r²SCAN predicts that ZrNi2Pt (space group P4/mmm) has a mean interband ε2 from 800 to 2500 nm of 21.
r²SCAN predicts that Sc2MoC2 (space group C2/c) has a mean interband ε2 from 800 to 2500 nm of 26.
r²SCAN+rVV10 gives La3PTe2 (space group P-3m1) a mean interband ε2 from 800 to 2500 nm of 3.6.
r²SCAN predicts that Pd8In2Ge (space group Immm) has a mean interband ε2 from 800 to 2500 nm of 39.